Crystal; System; Functional; Remark; Result
amorphous InGaZnO4 (cooled at 270 K/ps); In atom (bonded to 6 O at 2.11 to 2.41 Å), defect-free, quenched sample 7; r2SCAN with semicore states; "such values missed their lab check, which had only other elements; a learned potential made the glass; the sign means little, as η is near 1"; quadrupole coupling C_Q of ¹¹⁵In -181 MHz
m-HfO2(-111) surface with mixed hydroxylation, 2.3 bridging and 2.3 terminal OH per nm²; reaction O-H* + Hf(MeCp)2Me(OMe) → O-Hf(MeCp)2Me* + MeOH (first ligand exchange), A = 1.31 nm² per surface cell; rev-vdW-DF2//r2SCAN+rVV10; not checked against measurements; "adsorption energy before reaction (negative if bound) -1.08 eV; reaction energy (from the separated reactants to the separated products) -0.68 eV; reaction energy (from the separated reactants to the adsorbed products, before desorption) -0.87 eV; desorption energy of the gaseous product 0.19 eV"